crystal	space group	system	method	result
GaAlS2Se	Cm	+0.5% biaxial strain in the (100) plane	r2SCAN meta-GGA	lowest ω_opt(Γ) (< 0 if imaginary) 92.17 cm^-1; direction-averaged optical dielectric constant 5.255; directionally averaged long-wavelength refractive index 2.292
RbAgPo	P4/nmm	-	r2SCAN meta-GGA	lowest ω_opt(Γ) (< 0 if imaginary) 13.50 cm^-1
Sc₂AlN₃	Immm	uniaxial [001] strain of -1.5%	DFT (PBEsol)	lowest ω_opt(Γ) (< 0 if imaginary) 83.78 cm^-1
CdSnSiO₅	C2/c	under 4 GPa pressure	HSE06 hybrid DFT	lowest ω_opt(Γ) (< 0 if imaginary) 21.37 cm^-1
W₅Ag	Cmmm	(001) biaxial strain, ε = -1%	EAM (force field)	lowest ω_opt(Γ) (< 0 if imaginary) 115.1 cm^-1
Cu₂CdSnS₂Se₂	C2	(001) biaxial strain, ε = +0.75%	DFT (PBEsol)	lowest ω_opt(Γ) (< 0 if imaginary) 52.28 cm^-1
GaAlN₂	Pmmn	+3% shear deformation between [010] and [001]	DFT (PBEsol)	lowest ω_opt(Γ) (< 0 if imaginary) 151.7 cm^-1; average lattice thermal conductivity at 300 K 15.56 W/m-K; directionally averaged lattice thermal conductivity at 300 K without isotope scattering 15.64 W/m-K
Ga3NAs2	P3m1	-	SG4	lowest ω_opt(Γ) (< 0 if imaginary) 40.92 cm^-1
Sr4N2HI	R-3m	on the lattice of Ba4N2HI	PET-OMat-S (machine-learned potential)	lowest ω_opt(Γ) (< 0 if imaginary) 20.31 cm^-1
NiCu2Pt	P4/mmm	-	DFT (PBEsol)	lowest ω_opt(Γ) (< 0 if imaginary) 141.7 cm^-1; basal-plane ρe-ph at 300 K 6.337 uOhm cm; phonon-induced electrical resistivity in the c direction at 300 K 7.133 uOhm cm; dimensionless electron–phonon coupling λel-ph 0.219; electronic mean free path ℓ at 300 K 12.95 nm
antiperovskite Co₃CuN	-	-	PET-OMat-S (machine-learned potential)	lowest ω_opt(Γ) (< 0 if imaginary) 141.2 cm^-1
SrTiBr₆	R-3m	-	rev-vdW-DF2	lowest ω_opt(Γ) (< 0 if imaginary) -32.55 cm^-1
In₄SnS₃	I4/mmm	in the In₄GeS₃ lattice	PET-MAD-S 1.6 (machine-learned potential)	lowest ω_opt(Γ) (< 0 if imaginary) 27.10 cm^-1
Sr₅In	R32	-	MACE-MPA-0 (machine-learned potential)	lowest ω_opt(Γ) (< 0 if imaginary) -29.05 cm^-1
CoSi₂	P4/mmm	-	r2SCAN meta-GGA	lowest ω_opt(Γ) (< 0 if imaginary) 224.1 cm^-1
Pd₂CdCu₃	P4/mmm	-	DFT (PBEsol)	lowest ω_opt(Γ) (< 0 if imaginary) 100.5 cm^-1
Li₇O₂I₃	I4/mmm	-	DFT (PBEsol)	lowest ω_opt(Γ) (< 0 if imaginary) 54.23 cm^-1; direction-averaged optical dielectric constant 4.322; average lattice thermal conductivity at 300 K 1.803 W/m-K; lattice thermal conductivity perpendicular to the c axis at 300 K 2.241 W/m-K; lattice thermal conductivity in the c direction at 300 K 0.926 W/m-K; directionally averaged lattice thermal conductivity at 300 K without isotope scattering 1.812 W/m-K
Cu2HgPbS4	I-42m	-	PET-OMAD-S (machine-learned potential)	lowest ω_opt(Γ) (< 0 if imaginary) 44.86 cm^-1
ThSe₂Cl₂	C2/m	(001) biaxial strain, ε = -1.5%	HSE06+D3(BJ)	lowest ω_opt(Γ) (< 0 if imaginary) 39.58 cm^-1
ZrNbAs	I4/mmm	in the ZrNbSb lattice	DFT (PBEsol)	lowest ω_opt(Γ) (< 0 if imaginary) 92.63 cm^-1
Sc₃ZnO	P6₃/m	-	DFT (PBEsol)	lowest ω_opt(Γ) (< 0 if imaginary) 36.09 cm^-1
CaY₂InS	P4/mmm	in the CaLa₂InS lattice	SevenNet-0 (machine-learned potential)	lowest ω_opt(Γ) (< 0 if imaginary) -35.32 cm^-1
B₂PAs	P-4m2	(100) biaxial strain, ε = -0.75%	HSE06 hybrid DFT	lowest ω_opt(Γ) (< 0 if imaginary) 261.1 cm^-1
Mg₂SeTe	R3m	-	DFT (PBEsol)	lowest ω_opt(Γ) (< 0 if imaginary) 44.12 cm^-1; average lattice thermal conductivity at 300 K 9.076 W/m-K; lattice thermal conductivity perpendicular to the c axis at 300 K 9.819 W/m-K; lattice thermal conductivity in the c direction at 300 K 7.589 W/m-K; directionally averaged lattice thermal conductivity at 300 K without isotope scattering 9.447 W/m-K
YPt₃P	P4mm	(001) biaxial strain, ε = -2%	r2SCAN meta-GGA	lowest ω_opt(Γ) (< 0 if imaginary) 77.96 cm^-1
SnSi3Ge6	Cm	at 2 GPa	GFN1-xTB (tight binding)	lowest ω_opt(Γ) (< 0 if imaginary) 24.31 cm^-1
AlB2-type TiB₂	-	(10-10) biaxial strain, ε = +2.4%	HSEsol	lowest ω_opt(Γ) (< 0 if imaginary) 500.6 cm^-1
LiRu₂Si	Fm-3m	-	DFT (PBEsol)	lowest ω_opt(Γ) (< 0 if imaginary) 188.3 cm^-1
Cu₃SnTe₄	I-42m	-	PET-OMAD-S (machine-learned potential)	lowest ω_opt(Γ) (< 0 if imaginary) 49.08 cm^-1
Cd₂Zn₃S₅	Imm2	-	r2SCAN meta-GGA	lowest ω_opt(Γ) (< 0 if imaginary) 48.01 cm^-1; average lattice thermal conductivity at 300 K 10.56 W/m-K; directionally averaged lattice thermal conductivity at 300 K without isotope scattering 11.03 W/m-K
Cd₂AuZn₃	R-3m	-	MACE-MPA-0 (machine-learned potential)	lowest ω_opt(Γ) (< 0 if imaginary) 31.42 cm^-1
La₂Hf₂O₇	C2/m	-	r²SCAN+D3(BJ)-ATM	lowest ω_opt(Γ) (< 0 if imaginary) 73.69 cm^-1; direction-averaged optical dielectric constant 3.503; directionally averaged long-wavelength refractive index 1.872